Computed values

Ti3Co3Ge2Si (P3), neutral Si-on-Ge antisite (next to 6 Co and 3 Ti), 27-atom cell by DFT (PBEsol) → mean outward NN displacement Δr around the defect -0.041 Å, maximum atomic displacement in the host lattice 0.050 Å
Si3CGe2 (I-4m2), (100) surface, 3.6 Å film by DFT (PBE) → mean NN distance 2.100 Å, distance between the top and bottom atomic planes of the slab 5.775 Å, shortest nearest-neighbor distance 1.811 Å
NaLuS₂ (R-3m), bismuth on the lutetium site, 1 in 7 by DFT (PBEsol) → length of lattice vector a 3.880 Å, c lattice constant 19.79 Å, mean dopant-site bond length (CN = 6) 2.781 Å, relative change in volume per atom 1.678 %
CdZn₂O₃ (R3), phosphorus on the oxygen site (site 2 of 4), 1 in 12 by r2SCAN meta-GGA → length of lattice vector a 5.859 Å, c lattice constant 16.83 Å, mean dopant-site bond length (CN = 4) 2.331 Å, relative change in volume per atom 4.825 %